## bare Ru(0001), tetrakis(dimethylamido)hafnium adsorbed on a full inhibitor layer of butanoic acid (bound by nPrCOOH → C4H7O2* + ½ H2; 6.3 per nm²), less one molecule per cell,, 1.57 nm² cell
r2SCAN+rVV10 results
smallest adsorbate–inhibitor H–H separation: 2.25 Å
vertical distance of the precursor's Hf above the undisturbed layer's highest heavy atom: 3.8 Å
Bader net charge of the adsorbate: 0.01 e